MACE-MPA-0 (machine-learned potential) predicts that AgAuRhY (Pmmm, no. 47) has a shear modulus (Hill average) of 43.02 GPa, a Young's modulus (Hill average) of 114.8 GPa, a Poisson's ratio (Hill average) of 0.334, a longitudinal speed of sound in a polycrystal of 3.940 km/s, a transverse speed of sound in a polycrystal of 1.967 km/s and an elastic Debye temperature of 248.2 K.

PET-OMAD-S (machine-learned potential) predicts that Nb$_2$TaHfC$_2$ (P3m1, no. 156) has a shear modulus (Hill average) of 71.82 GPa, a Young's modulus (Hill average) of 190.4 GPa, an elastic constant C11 of 345.1 GPa, an elastic constant C12 of 94.83 GPa, an elastic constant C13 of 106.5 GPa and an elastic constant C33 of 329.9 GPa.

MACE-MPA-0 (machine-learned potential) predicts that InHg$_2$CuS$_4$ (Cm, no. 8) has a shear modulus (Hill average) of 16.98 GPa, a Young's modulus (Hill average) of 45.79 GPa, a Poisson's ratio (Hill average) of 0.348, a longitudinal speed of sound in a polycrystal of 3.476 km/s, a transverse speed of sound in a polycrystal of 1.678 km/s and an elastic Debye temperature of 193.7 K.

PBEsol predicts that MgHgCd$_2$Se$_4$ (Pmm2, no. 25) has a shear modulus (Hill average) of 14.96 GPa, a Young's modulus (Hill average) of 40.83 GPa, a Poisson's ratio (Hill average) of 0.365, a longitudinal speed of sound in a polycrystal of 3.506 km/s and a transverse speed of sound in a polycrystal of 1.617 km/s.